First-principles data

[r2SCAN] Cu2 Pd1 Sc8 in C2/m, monoclinic, neutral Cu vacancy (VCu), 33-atom cell: mean radial displacement of the defect's first coordination shell (positive outward) = -0.074 Å, largest atomic shift in the host crystal = 0.631 Å